Calculated properties

According to MACE-MPA-0 (machine-learned potential), neutral antisite aluminum on the platinum sublattice in Al4PtCo2Ru (space group R-3m) (32-atom cell, from the pure elements) has an E_f of 2.43 eV.